DFT results

Al₂GaYN₄ (P4̄2m), under +1.8% shear between [110] and [001] by RPBE => hole mass (harmonic mean over directions) 1.562 m_e